DFT results

Within PBEsol, a sheet of Sb2Te3 is found to have a mean in-plane Young's modulus of the sheet of 58.69 N/m.